Simulation summary

Compound & Symmetry & Case & Theory & Result \\
\hline
VSrF6 & P-1 & - & r²SCAN+U & elastic constant (C45) 7.1 GPa; elastic constant (C46) 8.9 GPa; elastic constant (C56) 7.6 GPa \\
Ag2SbTe2 & P-1 & 121Sb Mössbauer spectrum & r²SCAN+rVV10 & isomer shift against InSb (Sb) -3.86 mm/s; quadrupole coupling (Sb) 10.32 mm/s; field gradient Vzz (Sb) -23.5 ×10²¹ V/m²; field gradient's asymmetry (Sb) 0.50 \\
Na2KSbCl6 & R3 & - & HSE06 & calculated least direct gap 4.51 eV; calculated band gap with spin-orbit coupling 4.31 eV; calculated least direct gap with spin-orbit coupling 4.31 eV \\
RhBa6P2Cl3 & C2/m & - & r²SCAN+rVV10 & energy above hull 0.0 meV/atom; cohesive energy 4.28 eV/atom; density 4.47 g/cm³ \\